First-principles data

Task: estimate the ωB97X-D3(BJ) result for gaseous MnBr(CO)2⁺ (sextet, cation of: bromodicarbonylmanganese).
Answer: Mn-Br distance 2.271 Å, Mn-C distance (center to ligand) 2.285 Å, smallest Br-Mn-C angle 121 degrees, largest Br-Mn-C angle 123 degrees and C-Mn-C angle 116 degrees